Computed values

dimerized Si(100) (2×1) with a single F chemisorbed on every dimer atom, one impact of a neutral 5 eV Cl atom, incident along the normal, on a line that passes 1.31 Å from Si 2.5 Å below the top and 0.63 Å from Si 3.9 Å below the top, slab at 0 K | r2SCAN meta-GGA (remark: not checked against measurements; one trajectory, not a mean) | lasting energy change (of the relaxed slab holding the Cl and whatever left it, at rest, over the untouched slab and the free projectile): -2.08 eV